DFT results

HfZrN2 in Pmmn, (100) surface, 4.7 Å film / r2SCAN / DOS within ~0.2 eV of EF: 0.568 states/eV per atom
W, (110) film, about 9 Å thick, with molybdenum in place of the outermost tungsten / LDA / DOS within ~0.2 eV of EF: 0.906 states/eV per atom
(100)-oriented TiNbO₄ surface in Cmmm, 9.9 Å slab / vdW-DF-cx / DOS within ~0.2 eV of EF: 0.432 states/eV per atom
orthorhombic MnCoSi in Pnma, (100) surface, 11.4 Å film / PBE / DOS within ~0.2 eV of EF: 0.580 states/eV per atom / spin polarization near the Fermi level: -15.75 % / largest atomic spin magnetic moment: 3.366 μB
KNi₂S₂ in I4/mmm / PBE / DOS within ~0.2 eV of EF: 1.178 states/eV per atom / spin polarization near the Fermi level: -12.42 % / largest atomic spin magnetic moment: 0.314 μB
In₂BiTe₃ in P-3m1 / PBE (remark: doubtful) / DOS within ~0.2 eV of EF: 0.406 states/eV per atom
(100)-oriented PtPdGeSi surface in Pmn2₁, 7.2 Å slab / PBE / DOS within ~0.2 eV of EF: 0.393 states/eV per atom
Ta₂AsP, (11-20) film, approximately 10 Å thick / vdW-DF-cx / DOS within ~0.2 eV of EF: 0.537 states/eV per atom